FeNiAl2 (P4/mmm)
functional: DFT (r2SCAN)
reflectance dip wavelength: 480 nm
dip reflectance: 41 %